First-principles data

adsorbate-free α-quartz SiO2(0001) closed by ≡Si-O-Si≡ bridges, band of the Si-N stretch of N bonded to two C and Si (mixed with the symmetric N-C stretch of CH3 bonded to N; motion of the slab's own bonds; one mode per cell) at the reacting site after the step SiMe3(NMe2) → SiMe3* + NMe2*, 1.4 nm² supercell
functional: GGA-PBEsol
remark: such values missed their lab check in r2SCAN+rVV10; the product may have lower forms; less sure, as it couples to atoms that were held
harmonic wavenumber: 686 cm-1

a-Si2N2O with 1.7 NH2, 3.4 OH and 3.4 NH surface sites per nm², band of the Si-N stretch of NH2 bonded to Si (2 modes per cell), 1.2 nm² supercell
functional: GGA-PBEsol
remark: such values missed their lab check in r2SCAN+rVV10; one small patch, and a learned potential made the glass
harmonic wavenumber (intensity-weighted mean): 860 cm-1

alpha-SnO [P4/nmm], H_i–V_Sn, charge -1, C1 but nearly Cs symmetry, local vibrational mode: the 2nd highest of 3, a bend or wag of H across its bond to O
functional: PBEsol at r2SCAN's lattice
harmonic wavenumber: 762 cm-1

β-Si3N4(0001) with 6.0 NH2 and 6.0 NH per nm², band of the bend of NH bonded to Hf and Si (one mode per cell) at the reacting site after the step N-H* + N-Hf(NH2)3* → (N)2Hf(NH2)2* + NH3 (earlier: HfCl4 binds at N-H and loses Cl as HCl, then NH3 replaces the grafted group's Cl with NH2, releasing HCl (three times)), 1.5 nm² cell
functional: rev-vdW-DF2
remark: such values missed their lab check in r2SCAN+rVV10; the product may have lower forms
harmonic wavenumber: 1018 cm-1

hydroxylated monoclinic HfO2(-111) slab carrying 2.3 bridging and 2.3 terminal OH groups per square nanometer, band of the C-C stretch of CH bonded to two C and Ru (mixed with the bend of CH bonded to two C and Ru; the higher in wavenumber of 2 such; 2 modes per cell) at the reacting site after the step O-H* + RuCp2 → O-Ru(C5H5)* + CpH, 1.3 nm² supercell
functional: GGA-PBEsol
remark: such values missed their lab check in r2SCAN+rVV10; the product may have lower forms
harmonic wavenumber (intensity-weighted mean): 1353 cm-1

hydroxylated monoclinic ZrO2(-111), with 4.5 bridging OH per nm², band of the Zr-O stretch of O bonded to Hf and Zr (mixed with the antisymmetric Zr-O stretch of O bonded to Hf and three Zr; one mode per cell) at the reacting site before the step O-H* + O-HfCl3* → (O)2HfCl2* + HCl (earlier: HfCl4 binds at O-H and loses Cl as HCl), 1.3 nm² cell
functional: rev-vdW-DF2
remark: such values missed their lab check in r2SCAN+rVV10; less sure, as it couples to atoms that were held
harmonic wavenumber: 577 cm-1

4H-SiC, S_C–P_Si, 4H polytype, charge +1, Cs symmetry, local vibrational mode: the highest of 3, mostly of atoms other than the defect's P, in a phonon gap
functional: PBEsol at r2SCAN's lattice
remark: its lab check passed, but had no case like this
harmonic wavenumber: 683 cm-1

bare Ru(0001), band of the torsion of CH3 bonded to three Ru (mixed with the rock of CH3 bonded to three Ru; 3 modes per cell) at the reacting site after the step AlMe2* → AlMe* + Me* (earlier: AlMe3 monomer dissociates at its bond to Me), 1.0 nm² cell
functional: r2SCAN+rVV10
remark: such values missed their lab check in r2SCAN+rVV10; one Me had left the Al atom beforehand, which the equation doesn't show; the product may have lower forms
harmonic wavenumber (intensity-weighted mean): 481 cm-1
harmonic wavenumber with D in place of H: 341 cm-1

H-saturated Si(100)-2×1 (two H per dimer, one on each Si), band of the C-C stretch of CH bonded to two C (mixed with the Si-C stretch of C bonded to two C and Si; bend of CH bonded to two C; the 4th highest in wavenumber of 4 such; one mode per cell) at the reacting site after the step Si-H* + SiPh(OMe)3 → Si-SiPh(OMe)2* + MeOH, 1.2 nm² supercell
functional: r2SCAN+rVV10
remark: the product may have lower forms
harmonic wavenumber: 1136 cm-1

bare (110)-oriented Mo, band of the symmetric Mo-C stretch of CH2 bonded to C and three Mo (mixed with the skeletal bend at CH2 bonded to C and three Mo; skeletal bend at Mo bonded to C and 10 Mo; one mode per cell) at the reacting site before the step Et* + H* → C2H6 (earlier: C2H6 dissociates at a bond to H), 1.1 nm² supercell
functional: rev-vdW-DF2
remark: such values missed their lab check in r2SCAN+rVV10
harmonic wavenumber: 427 cm-1

zinc-blende GaAs [F-43m], B_Ga–As_Ga, charge +1, Cs symmetry, local vibrational mode: the highest of 3
functional: HSE06 at r2SCAN's lattice
harmonic wavenumber (64-site cell, one k-point): 543 cm-1

amorphous InGaZnO4 with 6.9 OH/nm², band of the O-H stretch of weakly hydrogen-bonded OH bonded to Ga (one mode per cell) at the reacting site after the step O-H* + AlMe3 → O-AlMe2* + CH4, 1.2 nm² supercell
functional: GGA-PBEsol
remark: such values missed their lab check in r2SCAN+rVV10; one small patch, and a learned potential made the glass; the product may have lower forms
harmonic wavenumber: 3602 cm-1

bare (111)-oriented Rh, band of the bend of CH bonded to two C and Rh (mixed with the C-C stretch of CH bonded to two C and Rh; the 4th highest in wavenumber of 6 such; 2 modes per cell) at the reacting site before the step C5H5* + H* → CpH (earlier: CpH dissociates at a bond to H), 1.0 nm² supercell
functional: rev-vdW-DF2
remark: such values missed their lab check in r2SCAN+rVV10
harmonic wavenumber (intensity-weighted mean): 925 cm-1

wurtzite AlN [P6_3mc], H_i–V_N, charge -1, C1 but nearly Cs symmetry, local vibrational mode: the 3rd highest of 3
functional: HSE06 at r2SCAN's lattice
harmonic wavenumber: 1138 cm-1

C [Fd-3m], interstitial C next to interstitial C, charge -1, C1 symmetry, local vibrational mode: the highest of 9 found about its light atoms, mainly a stretch of C-C
functional: r²SCAN
harmonic wavenumber: 1994 cm-1
harmonic wavenumber (¹³C in place of ¹²C at both of the defect's C): 1963 cm-1
harmonic wavenumber (¹³C in place of ¹²C at a C 1.28 Å from the defect's C): 1960 cm-1

wurtzite ZnO, S_O–Na_Zn, charge +3, C1 but nearly Cs symmetry, local vibrational mode: the 3rd highest of 6 found about its light atoms, mostly of atoms other than the defect's S, in a phonon gap
functional: RPBE at r2SCAN's lattice
remark: its lab check passed, but had no case like this; further local modes may be missing
harmonic wavenumber: 357 cm-1

cubic Sc2O3 [Ia-3], N on O's site next to Zr on Sc's site, charge 0, C1 symmetry, local vibrational mode: the only one
functional: PBEsol at r2SCAN's lattice
remark: its lab check passed, but had no case like this
harmonic wavenumber: 730 cm-1

bare (111)-oriented Ir, band of the rock of CH3 bonded to C (mixed with the bend of CH bonded to two C and Ru; 2 modes per cell) at the reacting site after the step Ru(EtCp)2 → C14H17Ru* + H* (Ru(EtCp)2 dissociates at a C-H bond of an ethyl's CH3), 1.0 nm² supercell
functional: rev-vdW-DF2
remark: such values missed their lab check in r2SCAN+rVV10; the product may have lower forms
harmonic wavenumber (intensity-weighted mean): 1038 cm-1